| Crystal | Space group | System | Method | Remark | Result |
|---|---|---|---|---|---|
| α-cristobalite SiO2(101) with 4.9 single silanols per nm² | - | C atom (in C12H15HfO; bonded to 3 C and Hf; one of 2 alike) of the adsorbed product of the step O-Hf(MeCp)2(OMe)* + H2O → O-Hf(MeCp)2(OH)* + MeOH (earlier: Hf(MeCp)2Me(OMe) binds at O-H and loses Me as CH4), coverage 0.61 per nm² | PBEsol ΔSCF on r²SCAN+rVV10 geometries | not checked against measurements; the product may have lower forms | core-level C 1s binding-energy shift (relative to C bonded to 3 C and Hf in gaseous Hf(MeCp)2Me(OMe)) 0.48 eV |
| pristine p(2×2)-reconstructed Si(100) with buckled dimers | - | C atom (in CH3In; bonded to 3 H and In) of reacted InMe3 (split into CH3In (on Si) and 2 × CH3 (on Si)), surface coverage 0.85 nm⁻² | HSE06 ΔSCF on r²SCAN+rVV10 geometries | not checked against measurements; other products may be lower | ΔBE(C 1s) vs. C bonded to 3 H and In in InMe3(g) -0.76 eV |
| bare NiSi(010), in the setting Pnma, whose b is the shortest axis | - | C atom (in C2H5Ga; bonded to 2 H, C and Ga) of reacted GaEt3 (split into C2H5Ga (on Ni) and 2 × C2H5 (on Si)), coverage 0.89 per nm² | RPBE ΔSCF on r²SCAN+rVV10 geometries | not checked against measurements; the thin slab distorts; the surface is metastable, as it has a lower form; other products may be lower | core-level C 1s binding-energy shift (relative to C bonded to 2 H, C and Ga in gaseous GaEt3, after adding the adsorbate-free surface's work function) -0.81 eV |
| hydroxyl-covered (0001) face of alpha-Al2O3 bearing 15.3 bridged OH groups per square nanometre | - | C atom (bonded to 3 H and Ga) of intact adsorbed GaMe, surface coverage 0.73 nm⁻² | HSE06 ΔSCF on r²SCAN+rVV10 geometries | not checked against measurements | core-level C 1s binding-energy shift (relative to C bonded to 3 H and Ga in gaseous GaMe) -1.54 eV |
| monoclinic HfO2(-111) hydroxylated to 2.3 bridged and 2.3 terminal OH groups/nm² | - | C atom (bonded to 3 H and C; one of 4 alike) of intact adsorbed Hf(NEtMe)4, surface coverage 0.76 nm⁻² | r²SCAN ΔSCF on r²SCAN+rVV10 geometries | not checked against measurements | C 1s XPS chemical shift with respect to C bonded to 3 H and one C in gaseous tetrakis(ethylmethylamido)hafnium -0.50 eV; initial-state part of the C 1s shift (relative to C bonded to 3 H and C in gaseous Hf(NEtMe)4) 0.57 eV; final-state (screening) part of the C 1s shift (relative to C bonded to 3 H and C in gaseous Hf(NEtMe)4) -1.07 eV |
| 4H-SiC | - | carbon divacancy (VC–VC), 4H polytype, charge -2, on the C site with 4 Si at 1.89 Å, atom: C with 4 Si at 1.85 to 2.25 Å, 3.0 Å from the defect | HSE06 ΔSCF on r²SCAN geometries | such values missed their lab check | C 1s core-level shift relative to the same site in the perfect crystal -1.23 eV; C 1s core-level shift with respect to the site-averaged pristine bulk value -1.26 eV |
| Ru(0001) (clean surface) | - | C atom (in C10H24N3W; bonded to 3 H and N; one of 2 alike) of reacted W(NtBu)2(NMe2)2 (split into C10H24N3W (on Ru) and C2H6N (on Ru)), surface coverage 0.63 nm⁻² | r²SCAN ΔSCF on r²SCAN+rVV10 geometries | not checked against measurements; other products may be lower | core-level C 1s binding-energy shift (relative to C bonded to 3 H and N in gaseous W(NtBu)2(NMe2)2, after adding the adsorbate-free surface's work function) -0.32 eV; initial-state part of the C 1s shift (relative to C bonded to 3 H and N in gaseous W(NtBu)2(NMe2)2, after adding the adsorbate-free surface's work function) 1.57 eV; final-state (screening) part of the C 1s shift (relative to C bonded to 3 H and N in gaseous W(NtBu)2(NMe2)2, after adding the adsorbate-free surface's work function) -1.89 eV |
| Co(0001) (clean surface) | - | C atom (in C2H5S; bonded to 3 H and C) of reacted EtSH (split into C2H5S (on Co) and H (on Co)), surface coverage 1.19 nm⁻² | PBEsol ΔSCF on r²SCAN+rVV10 geometries | not checked against measurements; other products may be lower; the hole is probably overscreened in this small cell | core-level C 1s binding-energy shift (relative to C bonded to 3 H and C in gaseous EtSH, after adding the adsorbate-free surface's work function) -1.05 eV |
| AlN(10-10) surface with every topmost Al capped by one NH2 and every topmost N by one H | - | C atom (in C3H9Si; bonded to 3 H and Si; one of 3 alike) of the adsorbed product of the step N-H* + SiMe3(NMe2) → N-SiMe3* + HNMe2, surface coverage 1.08 nm⁻² | HSE06 ΔSCF on r²SCAN+rVV10 geometries | not checked against measurements; the product may have lower forms | XPS chemical shift of C 1s with respect to C bonded to 3 H and one Si in gaseous (dimethylamino)trimethylsilane -1.36 eV |
| surface-hydroxylated bixbyite-structured In2O3(111) bearing 3.4 bridge-bonded OH per nm² | - | C atom (in C3H9Si; bonded to 3 H and Si; one of 3 alike) of the adsorbed product of the step O-H* + SiMe3(NMe2) → O-SiMe3* + HNMe2, surface coverage 0.56 nm⁻² | HSE06 ΔSCF on r²SCAN+rVV10 geometries | not checked against measurements; the product may have lower forms | XPS chemical shift of C 1s with respect to C bonded to 3 H and one Si in gaseous (dimethylamino)trimethylsilane -1.18 eV |
| W(110) (clean surface) | - | C atom (in C5MoO5; bonded to O and Mo, and to 3 W of the surface; C-O 1.31 Å, C-Mo 2.17 Å, C-surface W 2.20 to 2.32 Å) of the adsorbed product of the step Mo(CO)6 → Mo(CO)5* + CO*, surface coverage 0.88 nm⁻² | RPBE ΔSCF on r²SCAN+rVV10 geometries | not checked against measurements; the product may have lower forms | C 1s core-level shift (work function of the adsorbate-free surface added) with respect to C bound to O and Mo in gaseous molybdenum hexacarbonyl -3.75 eV |
| bare C54-TiSi2(001) | - | C atom (in C8H24N4Ta; bonded to 3 H and N; one of 7 alike) of reacted Ta(NMe2)5 (split into C8H24N4Ta (on Si and Ti) and C2H6N (on Ti)), coverage 0.64 per nm² | RPBE ΔSCF on r²SCAN+rVV10 geometries | not checked against measurements; the thin slab distorts; the surface is metastable, as it has a lower form; other products may be lower | ΔEB(C 1s) relative to C bound to 3 H and N in PDMAT vapor, vacuum-referenced by adding the adsorbate-free surface's work function -1.63 eV |
| bare Ir(111) | - | C atom (bonded to 3 H, and to Ir of the surface) of intact adsorbed CH3, coverage 0.98 per nm² | RPBE ΔSCF on r²SCAN+rVV10 geometries | not checked against measurements | C 1s BE shift from C with 4 bonded H neighbors in CH4 vapor (WF of the adsorbate-free surface added) -2.83 eV |
| bare Rh(111) | - | C atom (bonded to 3 H and Al) of intact adsorbed AlMe2Cl, coverage 1.01 per nm² | r²SCAN ΔSCF on r²SCAN+rVV10 geometries | not checked against measurements; partly dissociated, with a bond stretched by over 18%; at best metastable, as a reacted form is lower | C 1s binding energy shift relative to C bonded to 3 H and Al in gas-phase AlMe2Cl, with the work function of the adsorbate-free surface added -1.78 eV; initial-state part of the C 1s shift (relative to C bonded to 3 H and Al in gaseous AlMe2Cl, after adding the adsorbate-free surface's work function) 0.21 eV; final-state (screening) part of the C 1s shift (relative to C bonded to 3 H and Al in gaseous AlMe2Cl, after adding the adsorbate-free surface's work function) -1.99 eV |
| clean CoSi2(111) with the surface stacking sequence Si/Co/Si | - | C atom (bonded to 2 H, N and C; one of 2 alike) of intact adsorbed HNEt2, surface coverage 0.91 nm⁻² | r²SCAN ΔSCF on r²SCAN+rVV10 geometries | not checked against measurements | core-level C 1s binding-energy shift (relative to C bonded to 2 H, N and C in gaseous HNEt2, after adding the adsorbate-free surface's work function) -0.02 eV; initial-state part of the C 1s shift (relative to C bonded to 2 H, N and C in gaseous HNEt2, after adding the adsorbate-free surface's work function) 2.15 eV; final-state (screening) part of the C 1s shift (relative to C bonded to 2 H, N and C in gaseous HNEt2, after adding the adsorbate-free surface's work function) -2.17 eV |
| Mo(110)-(2×1) with 0.5 ML of O in threefold hollow sites | - | C atom (bonded to H and 2 N; C-N 1.33 Å) of intact adsorbed 1,2,4-triazole, surface coverage 0.89 nm⁻² | r²SCAN ΔSCF on r²SCAN+rVV10 geometries | not checked against measurements | core-level C 1s binding-energy shift (relative to C bonded to H and 2 N in gaseous triazole, 1.32 and 1.34 Å from its heavy neighbours, after adding the adsorbate-free surface's work function) -1.43 eV; initial-state part of the C 1s shift (relative to C bonded to H and 2 N in gaseous triazole, 1.32 and 1.34 Å from its heavy neighbours, after adding the adsorbate-free surface's work function) 1.46 eV; final-state (screening) part of the C 1s shift (relative to C bonded to H and 2 N in gaseous triazole, 1.32 and 1.34 Å from its heavy neighbours, after adding the adsorbate-free surface's work function) -2.89 eV |
| bare (0001)-oriented β-Si3N4 surface | - | C atom (bonded to 3 H, and to Si of the surface) of intact adsorbed InMe3, surface coverage 0.67 nm⁻² | HSE06 ΔSCF on r²SCAN+rVV10 geometries | not checked against measurements; the surface is metastable, as it has a lower form; partly dissociated, with a bond stretched by over 18%; at best metastable, as a reacted form is lower | ΔBE(C 1s) vs. C bonded to 3 H and In in InMe3(g) 0.32 eV |
| clean (110) surface of NiAl | - | C atom (in a molecule with no bond to the surface; bonded to H, 2 C and Ru; one of 8 alike) of intact adsorbed Ru(EtCp)2, surface coverage 1.08 nm⁻² | PBEsol ΔSCF on r²SCAN+rVV10 geometries | not checked against measurements; the hole is probably overscreened in this small cell | C 1s XPS chemical shift vs. C bonded to H, 2 C and Ru in the free Ru(EtCp)2 molecule (non-hydrogen neighbours at 1.43, 1.43 and 2.18 Å), after addition of the work function of the adsorbate-free surface -0.86 eV |
| bare amorphous InGaZnO4 | - | C atom (bonded to 2 F, and to O and Ga of the surface) of intact adsorbed CF2, coverage 0.86 per nm² | r²SCAN ΔSCF on r²SCAN+rVV10 geometries | not checked against measurements; one small patch, and a learned potential made the glass; at best metastable, as a reacted form is lower; a bond of the surface opens | C 1s BE shift from C with 2 bonded F neighbors in CF2 vapor -3.26 eV; initial-state C 1s chemical shift referenced to C bonded to 2 F atoms in the free CF2 molecule 0.05 eV; C 1s final-state shift (screening part only) vs. C bonded to 2 F in CF2(g) -3.31 eV |
| clean (110) surface of RuAl | - | C atom (bonded to 3 H and C; one of 3 alike) of intact adsorbed (2,4-dimethylpentadienyl)(ethylcyclopentadienyl)ruthenium, surface coverage 1.00 nm⁻² | PBEsol ΔSCF on r²SCAN+rVV10 geometries | not checked against measurements; partly dissociated, with a bond stretched by over 18% | core-level C 1s binding-energy shift (relative to C bonded to 3 H and C in gaseous Ru(EtCp)(dmpd), 1.51 Å from its heavy neighbour, after adding the adsorbate-free surface's work function) -0.55 eV |
| HfZrO4 | Pc | nitrogen–carbon complex (NO–CO), polar orthorhombic phase, Hf and Zr in alternate (001) planes, charge -1, on the O site with 2 Hf at 2.12 to 2.24 Å and 2 Zr at 2.15 to 2.26 Å and the O site with 2 Zr at 2.04 to 2.16 Å and 1 Hf at 2.13 Å, atom: C with 1 N at 1.52 Å, 4 Zr at 2.21 to 2.88 Å and 2 Hf at 2.31 to 2.90 Å, part of the defect | r²SCAN ΔSCF | such values missed their lab check | C 1s binding energy minus that of carbon substituting for oxygen in charge state -2 2.33 eV; initial-state C 1s binding-energy shift with respect to the C_O defect with charge -2 2.46 eV; core-hole screening contribution to the C 1s binding-energy shift with respect to substitutional C_O with charge -2 -0.13 eV |
| Al2O3-covered 4H-SiC(0001) | - | C atom (bonded to 1 H at 1.09 Å and 3 Si at 1.86 to 1.88 Å; 0.9 Å into the 4H-SiC from the interface at the C face (000-1) of 4H-SiC) in a stack | HSE06 ΔSCF | atoms' shifts narrowly missed their lab check; one small model of the interface | C 1s binding energy shift relative to the average inside the 4H-SiC 0.37 eV |
| Cu(111) (clean surface) | - | C atom (in CH3S; bonded to 3 H and S; one of 2 alike) of reacted Me2S2 (split into 2 × CH3S (on Cu)), surface coverage 1.14 nm⁻² | PBEsol ΔSCF on r²SCAN+rVV10 geometries | not checked against measurements; other products may be lower | core-level C 1s binding-energy shift (relative to C bonded to 3 H and S in gaseous Me2S2, after adding the adsorbate-free surface's work function) -1.69 eV |